Computed values

* pristine m-WO₃(001), ordered monolayer of the carboxylic acid C5H10O2 (R-COOH → RCOO* + H*, R = butyl, H* on a surface anion), 3.69 molecules per nm², 2 per cell: BEEF-vdW on rev-vdW-DF2 geometries (remark: not checked against measurements; protons moved, so the layer isn't quite the equation's product) reaction energy per molecule (from the uncoated surface and the gas, negative if favourable) -1.06 eV
* bare monoclinic HfO2(-111), ordered monolayer of the amine C12H27N (R-NH2 → RNH2*, R = dodecyl), 2.29 molecules per nm², 1 per cell: optB88-vdW on rev-vdW-DF2 geometries (remark: not checked against measurements) reaction energy per molecule (from the uncoated surface and the gas, negative if favourable) -2.79 eV
* hydroxylated α-Al₂O₃(0001) (15.3 bridging OH/nm²), ordered monolayer of the aminosilane C8H21NSi (O-H* + R-SiMe2(NMe2) → O-SiMe2R* + HNMe2, R = butyl), 2.04 molecules per nm², 2 per cell: optB88-vdW on rev-vdW-DF2 geometries (remark: not checked against measurements) reaction energy per molecule (from the uncoated surface and the gas, negative if favourable) -0.85 eV
* pristine (110) facet of Mo, ordered monolayer of the carboxylic acid C13H26O2 (R-COOH → RCOO* + ½ H2, R = dodecyl), 4.77 molecules per nm², 1 per cell: rev-vdW-DF2 (remark: not checked against measurements; a carboxylate has bent over, and binds through its carbon too) reaction energy per molecule (from the uncoated surface and the gas, negative if favourable) -3.24 eV, reaction energy per area (from the uncoated surface and the gas, negative if favourable) -15.5 eV/nm²
* pristine (100) facet of Cu, ordered monolayer of the thiol C2H6S (R-SH → RS* + ½ H2, R = ethyl), 4.51 molecules per nm², 2 per cell: rev-vdW-DF2 (remark: not checked against measurements; without the metal adatoms that real thiolates bind) reaction energy per molecule (from the uncoated surface and the gas, negative if favourable) -1.53 eV, reaction energy per area (from the uncoated surface and the gas, negative if favourable) -6.9 eV/nm²
* bare Cu2O(111), ordered monolayer of the thiol C11H24OS (R-SH → RS* + H*, R = 11-hydroxyundecyl, H* on a surface anion), 4.84 molecules per nm², 3 per cell: r²SCAN+rVV10 on rev-vdW-DF2 geometries (remark: not checked against measurements; a non-stoichiometric surface may be more stable; the molecules pull a cation off the surface, and may etch it) reaction energy per molecule (from the uncoated surface and the gas, negative if favourable) -2.80 eV
* bare W(110), ordered monolayer of the phosphonic acid C12H27O3P (R-PO(OH)2 → RPO3H* + ½ H2, R = dodecyl), 4.04 molecules per nm², 2 per cell: r²SCAN+rVV10 on rev-vdW-DF2 geometries (remark: not checked against measurements) reaction energy per molecule (from the uncoated surface and the gas, negative if favourable) -3.86 eV, work function of the uncoated surface 5.02 eV
* bare TiN(100) surface, ordered monolayer of the thiol C11H24S (R-SH → RS* + ½ H2, R = undecyl), 3.2 molecules per nm², 2 per cell: optB88-vdW on rev-vdW-DF2 geometries (remark: not checked against measurements) reaction energy per molecule (from the uncoated surface and the gas, negative if favourable) -2.43 eV
* α-quartz SiO₂(0001) surface with a geminal silanol density of 9.7 nm⁻², ordered monolayer of the aminosilane C15H35NSi (O-H* + R-SiMe2(NMe2) → O-SiMe2R* + HNMe2, R = undecyl), 2.44 molecules per nm², 2 per cell: BEEF-vdW on rev-vdW-DF2 geometries (remark: not checked against measurements) reaction energy per molecule (from the uncoated surface and the gas, negative if favourable) -1.06 eV
* H-terminated Si(100)-(2×1) (one H per dimer atom), ordered monolayer of the alkene C13H26 (Si-H* + R-CH=CH2 → Si-CH2CH2R*, R = undecyl), 3.38 molecules per nm², 2 per cell: optB88-vdW on rev-vdW-DF2 geometries (remark: not checked against measurements) reaction energy per molecule (from the uncoated surface and the gas, negative if favourable) -2.66 eV
* bare rutile TiO2(110), ordered monolayer of the thiol C12H26S (R-SH → RS* + H*, R = dodecyl, H* on a surface anion), 2.61 molecules per nm², 1 per cell: optB88-vdW on rev-vdW-DF2 geometries (remark: not checked against measurements; sensitive to the slab's thickness) reaction energy per molecule (from the uncoated surface and the gas, negative if favourable) -2.25 eV
* bare GaN(101̄0) surface, ordered monolayer of the thiol C12H26S (R-SH → RS* + H*, R = dodecyl, H* on a surface anion), 4.06 molecules per nm², 2 per cell: rev-vdW-DF2 (remark: not checked against measurements) reaction energy per molecule (from the uncoated surface and the gas, negative if favourable) -3.66 eV, reaction energy per area (from the uncoated surface and the gas, negative if favourable) -14.8 eV/nm²
* pristine (0001) facet of Ru, ordered monolayer of the carboxylic acid C13H23F3O2 (R-COOH → RCOO* + ½ H2, R = 12,12,12-trifluorododecyl), 3.17 molecules per nm², 1 per cell: BEEF-vdW on rev-vdW-DF2 geometries (remark: not checked against measurements) reaction energy per molecule (from the uncoated surface and the gas, negative if favourable) -1.81 eV, work function of the uncoated surface 5.23 eV
* pristine (111) facet of Ag, ordered monolayer of the thiol C10H5F17S (R-SH → RS* + ½ H2, R = 1H,1H,2H,2H-perfluorodecyl), 2.78 molecules per nm², 1 per cell: optB88-vdW on rev-vdW-DF2 geometries (remark: not checked against measurements; without the metal adatoms that real thiolates bind) reaction energy per molecule (from the uncoated surface and the gas, negative if favourable) -1.87 eV
* bare wurtzite ZnO(10-10), ordered monolayer of the phosphonic acid C8H19O3P (R-PO(OH)2 → RPO3H* + H*, R = octyl, H* on a surface anion), 2.98 molecules per nm², 1 per cell: rev-vdW-DF2 (remark: not checked against measurements) reaction energy per molecule (from the uncoated surface and the gas, negative if favourable) -3.78 eV, reaction energy per area (from the uncoated surface and the gas, negative if favourable) -11.3 eV/nm²
* pristine (111) facet of Au, ordered monolayer of the phosphonic acid C6H7O3P (R-PO(OH)2 → RPO3H* + ½ H2, R = phenyl), 3.92 molecules per nm², 2 per cell: optB88-vdW on rev-vdW-DF2 geometries (remark: not checked against measurements; without the herringbone reconstruction) reaction energy per molecule (from the uncoated surface and the gas, negative if favourable) -0.94 eV